DFT results

Ca₃Nb₂O₉Sr (P-3m1) was studied in EV93 (remark: doubtful), where its direction-averaged hole mass m_h (harmonic mean) equals 2.015 m_0.
Within DFT-PBEsol, Ca₄Nb₂Se₉ (P6₃/m) (remark: doubtful) is found to have a direction-averaged hole mass m_h (harmonic mean) of 0.612 m_0.
Within DFT-r2SCAN, As₂Fr₂Ga₂O (C2/m) (remark: doubtful) is found to have a direction-averaged hole mass m_h (harmonic mean) of 1.738 m_0.
Within DFT-r2SCAN, KRbSe (P4₂/mmc) is found to have a direction-averaged hole mass m_h (harmonic mean) of 2.529 m_0.
Within rVV10, BrClLuS₂Sc (Pmm2) (remark: doubtful) is found to have a direction-averaged hole mass m_h (harmonic mean) of 0.622 m_0.
SSeTeZn₃ (Imm2) was studied in DFT-r2SCAN, where its direction-averaged hole mass m_h (harmonic mean) equals 0.293 m_0.
Cu2B2SSe3 (C2) was studied in r2SCAN+D3(BJ), where its direction-averaged hole mass m_h (harmonic mean) equals 0.389 m_0.
Within DFT-PBEsol, Al₂N₄ScY (P2/m) is found to have a direction-averaged hole mass m_h (harmonic mean) of 0.463 m_0, a Hill-averaged shear modulus G_H of 132.1 GPa, a polycrystalline Young's modulus (Hill) of 328.8 GPa, a Poisson's ratio (Hill) of 0.245 and a polycrystalline longitudinal sound velocity of 9.015 km s⁻¹.
Within optPBE-vdW, FeMnSnTa (F-43m) (remark: doubtful: the gap is so narrow that the bands may be inverted) is found to have a direction-averaged hole mass m_h (harmonic mean) of 0.396 m_0.
BeCd₄S₅ (I-4m2) was studied in r2SCAN+rVV10, where its direction-averaged hole mass m_h (harmonic mean) equals 0.397 m_0.
Within r2SCAN+D3(BJ), magnesium silicon arsenide (Pna2₁) is found to have a direction-averaged hole mass m_h (harmonic mean) of 0.345 m_0.
Within SOGGA, HfS₆Se₄Sn₄ (P3m1) (remark: doubtful: the gap is so narrow that the bands may be inverted) is found to have a direction-averaged hole mass m_h (harmonic mean) of 0.248 m_0.
As₄Ga₂In₃P (Cm) was studied in HSEsol, where its direction-averaged hole mass m_h (harmonic mean) equals 0.119 m_0 and its mixing enthalpy with respect to Imm2 Ga₅As₄P and Imm2 In₅As₄P equals 18.41 meV atom⁻¹.
Within DFT-PBEsol, RbLiI2 (Cmcm) (remark: doubtful) is found to have a direction-averaged hole mass m_h (harmonic mean) of 0.851 m_0.
AlGaNb₂O₈ (Cm) was studied in DFT-r2SCAN (remark: doubtful), where its direction-averaged hole mass m_h (harmonic mean) equals 2.610 m_0.
Within DFT-PBEsol, HgMg₂Se₈Zn₅ (P3m1) is found to have a direction-averaged hole mass m_h (harmonic mean) of 0.291 m_0, a Hill-averaged shear modulus G_H of 20.84 GPa, a polycrystalline Young's modulus (Hill) of 55.75 GPa, a second-order elastic constant C11 of 86.93 GPa and a second-order elastic constant C12 of 44.09 GPa.
F₉LuSc₂ (R-3) was studied in DFT-r2SCAN (remark: doubtful), where its direction-averaged hole mass m_h (harmonic mean) equals 4.043 m_0.
Within DFT-r2SCAN, HgPbSSe (P6₃mc) is found to have a direction-averaged hole mass m_h (harmonic mean) of 0.602 m_0.
MgRbSb (P4/nmm) was studied in mBJ (remark: doubtful), where its direction-averaged hole mass m_h (harmonic mean) equals 0.630 m_0.
MgZnCdHgSe4 (I-4) was studied in MS-PBEl, where its direction-averaged hole mass m_h (harmonic mean) equals 0.254 m_0 and its mixing enthalpy with respect to I-42m Mg₂CdHgSe₄ and I-42m Zn₂CdHgSe₄ equals 0.844 meV atom⁻¹.
MgCdZn2Te4 (Amm2) was studied in DFT-PBEsol, where its direction-averaged hole mass m_h (harmonic mean) equals 0.216 m_0, its Hill-averaged shear modulus G_H equals 17.09 GPa, its polycrystalline Young's modulus (Hill) equals 45.37 GPa, its Poisson's ratio (Hill) equals 0.328 and its polycrystalline longitudinal sound velocity equals 3.562 km s⁻¹.
Within DFT-PBEsol, BaCaO₄Sr₂ (Cmmm) (remark: doubtful) is found to have a direction-averaged hole mass m_h (harmonic mean) of 1.016 m_0.
Within DFT (LDA), LuAlBr2Cl4 (P1) (remark: doubtful) is found to have a direction-averaged hole mass m_h (harmonic mean) of 2.546 m_0.
GaInN₆Sc₄ (P3m1) was studied in DFT-PBEsol, where its direction-averaged hole mass m_h (harmonic mean) equals 0.487 m_0, its Hill-averaged shear modulus G_H equals 133.0 GPa, its polycrystalline Young's modulus (Hill) equals 329.0 GPa, its second-order elastic constant C11 equals 404.9 GPa and its second-order elastic constant C12 equals 123.8 GPa.